BaMgBiAs [Imm2] by r²SCAN+rVV10 → density 6.12 g cm⁻³, cohesive energy (E_coh) 3.42 eV atom⁻¹, total DOS at the Fermi energy 0.03 per eV per atom
MgAl2Te4 [Fd-3m] by r²SCAN+rVV10 → density 4.87 g cm⁻³, ΔE vs. competing phases 79 meV per atom, cohesive energy (E_coh) 3.37 eV atom⁻¹
SiBCP [R3m] by r²SCAN → density 3.08 g cm⁻³, ΔE vs. competing phases 138 meV per atom, cohesive energy (E_coh) 5.72 eV atom⁻¹
InTiS2 [R-3m] by r²SCAN+rVV10 → density 4.50 g cm⁻³, ΔE vs. competing phases 20 meV per atom, cohesive energy (E_coh) 4.63 eV atom⁻¹, total DOS at the Fermi energy 0.52 per eV per atom